First-principles data

Within r2SCAN, initial state alone, zirconium disilicide (#63) (element: Si) is found to have an average Si 2p3/2 binding energy in the initial-state approximation of 99.48 eV and a largest initial-state Si 2p3/2 core-level shift between any two sites of 0.15 eV.